Simulation summary

Ni atom inserted into amorphous Si₄O₅N₂, charge state 0, averaged over the lowest-energy site in each cell; r2SCAN meta-GGA (remark: this method missed its lab check; a learned potential made the glass); minimum interatomic distance to Ni 1.84 angstrom
Rh (Fm-3m), cleavage through a sheet of interstitial H in the (111) plane, 15.99 H per nm² or 1 per primitive cell of the plane, neutral cell, cut between atomic planes 2.19 Å apart; r2SCAN meta-GGA; ideal work of separation (rigid, fully separated) 3.068 J m-2
wurtzite gallium(III) nitride (P6₃mc), As–vacancy defect pair (AsN–VN), N↑ − N↓ equivalent to 0 μB at q = +3 and 1 μB at q = +2, higher-lying local minimum at q = +2; HISS (remark: one charge is never the lowest (negative U); such values missed their lab check); ΔE_rel at q = +3, initial geometry q = +2 0.90 eV; Huang–Rhys factor for lattice relaxation after the charge-state change +2 → +3, evaluated in charge state +3 41; energy of the effective phonon mode at charge +3, 1D configuration coordinate for the +3/+2 transition 19 meV; ΔE_rel at q = +2, initial geometry q = +3 0.97 eV; Huang–Rhys factor for lattice relaxation after the charge-state change +3 → +2, evaluated in charge state +2 40; energy of the effective phonon mode at charge +2, 1D configuration coordinate for the +3/+2 transition 21 meV
the reaction Rh(acac)2* + H* → Rh(acac)* + Hacac* on Al/Rh-terminated RhAl(110), Hacac: acetylacetone (enol), acac: acetylacetonate; optB88-vdW//rev-vdW-DF2 (remark: the same calculation in rev-vdW-DF2 missed its lab check; the saddle is only one stage's, and another may be higher; a lower path, on which other bonds change too, may exist; the barrier may be far too high, as the path may not begin at the reactant's lowest pose; DFT didn't follow the whole path); activation barrier with respect to the separately adsorbed reactants 1.66 eV
amorphous ternary oxide containing gallium and zinc in a mole ratio of 1 to 5, Zn atom (bonded to 5 O; 3.24 Å from the defect) at interstitial H (charge -1; as a hydroxyl; nearest metals Zn at 2.4 Å, Zn at 2.6 Å, Zn at 2.7 Å, Zn at 2.7 Å and Zn at 2.7 Å); r2SCAN meta-GGA (remark: not checked against measurements; a learned potential made the glass; metals trap two of the electrons, and in HSE06 such forms are almost never as stable as charge +1; includes a lasting rearrangement of the glass; without the cell's charged background, about 0.2 eV higher per unit of positive charge; with the core hole its sign may differ); initial-state zinc 1s core-electron binding energy minus its mean value in the film without defects -0.60 eV; Zn 1s binding energy shift in the initial-state approximation, relative to the same atom without the defect -0.32 eV
C adatom on Zn(0001); r2SCAN+rVV10 (remark: not checked against measurements; the adatom is partly embedded, or the surface buckles under it); E_ads (vs. isolated atom, negative = bound) -4.289 eV
Ru diffusion along the Σ7(321)[1̄11] STGB in fcc Ir; DFT (PBEsol) (remark: the same calculation in r2SCAN missed its lab check); migration energy of the Ru–vacancy pair on Ir sites along [1̄11] 1.54 eV; migration energy of the Ru–vacancy pair on Ir sites along [14̄5] 1.57 eV
aqueous etch step in which the Si-O bond of the Al-silicate cluster SiF₃-OAl(OH)₂(H₂O) is acid-hydrolyzed with H₃O⁺, 3 additional explicit water molecules, 1 M etchant, associative mechanism; LC-ωPBE-D3(BJ)/SMD//B3LYP-D4 (remark: this method missed its lab check; the change with temperature is unreliable; the metal has fewer neighbors than in many solids, so may react far more easily than its film; the metal may hold too few waters; forms with a further bridge, which can be much lower, were left out); base-10 logarithm of the per-bond Eyring rate in s⁻¹ at 80 °C and an etchant concentration of 1 mol L⁻¹ 6.3; base-10 logarithm of the per-bond Eyring rate in s⁻¹ at 160 °C and an etchant concentration of 1 mol L⁻¹ 6.9
amorphous mixed oxide of indium, gallium and zinc in the atomic proportions 1:2:1, O atom (bonded to 2 In and 1 Zn at 1.98 to 2.10 Å), melt-quench model no. 5, without defects; r2SCAN with semicore states (remark: such values missed their lab check; a learned potential made the glass); C_Q(¹⁷O) 5.65 MHz
amorphous ternary oxide containing indium and zinc in a mole ratio of 5 to 1, O atom (bonded to 3 In at 2.09 to 2.10 Å), melt-quench model no. 3, without defects; LAK on r2SCAN geometries (remark: such values missed their lab check; a learned potential made the glass); C_Q(¹⁷O) 4.62 MHz
rearranged form of bare C54-TiSi₂(001), after adsorbing 7.7 F per nm², surface unit cell of 1.57 nm²; r2SCAN+rVV10 (remark: a rebuilt layer, which a real surface needn't reach); work function 4.93 eV; shift in work function (ΔΦ) caused by the surface modification 0.43 eV
rutile TiO2 (P42/mnm), Hg on Ti's site, net spin 0 μB at charge +2 and 1 μB at charge +1; HISS (remark: one charge is never the lowest (negative U); depends on the cell's size; such barriers missed their lab check, and real ones can be far lower); classical electron capture barrier at charge +2 from the configuration coordinate diagram 0.52 eV; electron capture barrier from Marcus theory (initial charge state +2) 0.63 eV